Calculated properties

crystal & space group & case & functional & result \\
\hline
hexagonal zinc selenide & - & (10-10) in-plane biaxial strain of -3% & r2SCAN & strain energy 15.61 meV/atom; average in-plane normal stress (+ tensile, − compressive) -3.728 GPa \\
rhombohedral ordered ZnS0.4Se0.4Te0.2 & R3m & (10-10) in-plane biaxial strain of +3% & LDA & strain energy 14.65 meV/atom; average in-plane normal stress (+ tensile, − compressive) 3.537 GPa \\
10H-zinc sulfide & - & (11-20) in-plane biaxial strain of -0.75% & PBEsol & strain energy 0.932 meV/atom; average in-plane normal stress (+ tensile, − compressive) -1.030 GPa \\
CaB2HfO6 & R-3c & -3.6% biaxial strain in the (0001) plane, other dimensions held & PBEsol & strain energy 32.58 meV/atom; average in-plane normal stress (+ tensile, − compressive) -13.99 GPa \\
trigonal ordered Sc0.25Ga0.5Al0.25N & P3m1 & (0001) in-plane biaxial strain of -3% & PBEsol & strain energy 25.54 meV/atom; average in-plane normal stress (+ tensile, − compressive) -11.70 GPa \\
monoclinic Al1 Au1 S2 & P2/c & under uniaxial strain of +2.25% in the [001] direction & r2SCAN & strain energy 3.450 meV/atom; uniaxial stress σ (positive in tension) 2.567 GPa \\
cubic cuprous oxide & Pn-3m & under uniaxial strain of +1.5% in the [111] direction & optB88-vdW & strain energy -0.156 meV/atom; uniaxial stress σ (positive in tension) -0.143 GPa \\
rhombohedral ordered In0.375Ga0.625P0.25As0.75 & R3m & strained +2.4% in shear between [1-100] and [0001] & PET-OMAD-S (machine-learned potential) & strain energy 1.192 meV/atom; shearing stress (τ) 0.646 GPa \\